1. clean (010)-oriented NiSi surface (Pnma convention, b shorter than a and c), Cl atom (in Cl3Si; bonded to Si, and to Ni of the surface) of reacted SiCl4 (split into Cl3Si (on Ni and Si) and Cl (on Si)), θ = 0.89 nm⁻²: r2SCAN+rVV10 (remark: the thin slab distorts; the surface is metastable, as it has a lower form; other products may be lower) chlorine–silicon bond length 2.12 Å, Cl–Ni bond length to the surface 2.53 Å, height relative to the topmost heavy atom of the surface before adsorption 2.3 Å
2. CH2NH* → CH2* + NH* on Si-terminated IrSi(011) (b < a < c): RPBE//rev-vdW-DF2 (remark: not checked against measurements) ΔE_rxn (species adsorbed separately) 0.59 eV
3. clean (001) face of TiSi2 in the C54 structure, C atom (bonded to O and W, and to 2 Si and Ti of the surface; one of 2 alike) of intact adsorbed W(CO)6, θ = 0.64 nm⁻²: RPBE ΔSCF on r2SCAN+rVV10 geometries (remark: its lab check passed, but had no case like this; the thin slab distorts; the surface is metastable, as it has a lower form; at best metastable, as a reacted form is lower) binding energy Eb of the carbon 1s level with respect to the Fermi energy after calibration to one experimental line 284.14 eV
4. isolated Be⁰–I⁰ atom pair, head-on approach along the lowest potential curve found, at the stated c.m. energy: scalar-relativistic PBE0 (remark: not checked against measurements) minimum internuclear distance at a collision energy of 1 eV 1.630 Å, minimum internuclear distance at a collision energy of 3 eV 1.547 Å, minimum internuclear distance at a collision energy of 10 eV 1.373 Å, minimum internuclear distance at a collision energy of 30 eV 1.134 Å, minimum internuclear distance at a collision energy of 100 eV 0.830 Å, minimum internuclear distance at a collision energy of 300 eV 0.595 Å
5. bond scission in Ta(HCl)(NH2)Cl3* to give Ta(NH2)Cl3* and HCl* on the N-terminated ε-TaN(10-11) slab: RPBE//rev-vdW-DF2 (remark: freeing the products takes more than this barrier; no saddle, and the path may rise further; a reactant or product has no intact minimum; the top lies below the separated reactants or products) Ea along the proposed path (from the adsorbed reactant) -0.02 eV
6. Al(111) substrate with a pseudomorphic Pt coating, 2 atomic layers thick: r2SCAN+rVV10 work function 5.98 eV, closest film–substrate contact to Al, first film layer 2.51 Å, surface-layer spin moment per atom, magnitude, from Hirshfeld analysis 0.00 μB, εd − EF (top layer) -1.99 eV
7. gas-phase dissociation TiCpCl2 → TiCl2 + Cp: B2GP-PLYP-D3(BJ)//ωB97X-D3(BJ) (remark: not checked against measurements) D_0 4.14 eV
8. the gas-phase dissociation GeF4(NH3) → GeF3(NH3) + F: B2GP-PLYP-D3(BJ)//ωB97X-D3(BJ) (remark: not checked against measurements) D_0 5.37 eV